With r²SCAN, we obtain for Ni3Si in contact with HfO2 (remark: a learned potential made the glass; this method failed a lab check: effective work function on HfO₂) an effective work function of 4.19 eV.